Calculated properties

According to DFT (r2SCAN), Al2MoO5 [P-1] has a density of 4.51 g/cm³, an energy above competing phases of 57 meV/atom and a cohesive energy of 6.18 eV/atom.
At the r2SCAN+rVV10 level, monoclinic Co₂BiYSe₅ [P2₁/m, #11] shows a largest atomic moment of 1.94 μB, a magnetisation of 0.00 T, a size of the spin polarisation at Fermi level of 0.00 % and a lead of parallel spins over the best other order of -119 meV per magnetic atom.